According to r²SCAN, the (010) surface plane of monoclinic Pb3Sn2S5 [C2/m] (slab thickness = 8.2 Å) has a VBM depth below vacuum of 4.51 eV.